First-principles data

* bare W(110) slab, reaction HfCp(NMe2)3 → Hf(C5H5)(NMe2)2* + NMe2* (HfCp(NMe2)3 = (cyclopentadienyl)tris(dimethylamido)hafnium) at a full inhibitor layer of diethyl sulfide (bound by Et2S → C2H5S* + C2H5*; 2.7 per nm²), supercell area of 1.48 nm²: r2SCAN+rVV10 (remark: not checked against measurements; a product has no bond to the surface, and might desorb; the inhibitors move aside, over an unknown barrier) ΔE_r for forming the adsorbed products from the non-interacting reactants 1.18 eV
* amorphous SiO2 with 4.1 OH per nm², reaction O-H* + MoO2Cl2 → O-MoO2Cl* + HCl at a full inhibitor layer of butanoic acid (bound by nPrCOOH + OH* → C4H7O2* + H2O; 3.4 per nm²), 1.45 nm² cell: HSE06-D3(BJ)//r2SCAN+rVV10 (remark: not checked against measurements; one patch of a glass that a learned potential made; the slab has a lower form) ΔE_r for forming the adsorbed products from the non-interacting reactants 0.77 eV
* bare Ru(0001) slab, reaction MoO2Cl2 → MoO2Cl2* (between the inhibitors) at a full inhibitor layer of butanethiol (bound by BuSH → C4H9S* + ½ H2; 5.7 per nm²), less one molecule per cell,, supercell area of 1.57 nm²: optB88-vdW//r2SCAN+rVV10 (remark: not checked against measurements) ΔE_r for forming the adsorbed products from the non-interacting reactants -2.62 eV
* fluorinated β-phase Ga2O3(010) with 11.6 F per square nanometre, ligand transfer F* + AlCl(CH3)2 → Cl* + AlF(CH3)2, which hands Cl to a top Ga atom (originally bonded to 3 F and 2 O; already with 1 Cl in place of as many F), cell area 1.37 nm²: r2SCAN+rVV10 (remark: not checked against measurements; other bonds change too; the surface is metastable, as it has a lower form) reaction energy from the separated reactants to the adsorbed products, before desorption -2.00 eV
* the reaction AlHCl2* → AlHCl* + Cl* on Al-terminated Al3Ta(110): rev-vdW-DF2 (remark: this method puts whole depositions too far uphill) energy of reaction with all species adsorbed separately 0.58 eV
* splitting of AlH(CH3)2* into AlH(CH3)* and CH3* on the RuAl(100) surface with aluminum as the outermost layer: optB88-vdW//rev-vdW-DF2 (remark: this method puts whole depositions too far uphill) energy of reaction with all species adsorbed separately 0.45 eV
* amorphous Al2O3 with 7.2 OH per nm², reaction acetone → acetone* (bound by its C and its O), 1.11 nm² cell: r2SCAN+rVV10 (remark: not checked against measurements; one patch of a glass that a learned potential made; the slab has a lower form) reaction energy with the products still adsorbed and the surface annealed, referenced to the separated reactants -0.86 eV
* bare Cu(111), reaction [C5H7O2]* + Hf(NEtMe)4 → NEtMe* + [C5H7O2]Hf(NEtMe)3* (Hf(NEtMe)4 = tetrakis(ethylmethylamido)hafnium) at a full inhibitor layer of acetylacetone (enol) (bound by Hacac → C5H7O2* + ½ H2; 2.7 per nm²), less one molecule per cell,, 1.48 nm² cell: optB88-vdW//r2SCAN+rVV10 (remark: not checked against measurements; a product has no bond to the surface, and might desorb) ΔE_r for forming the adsorbed products from the non-interacting reactants -2.30 eV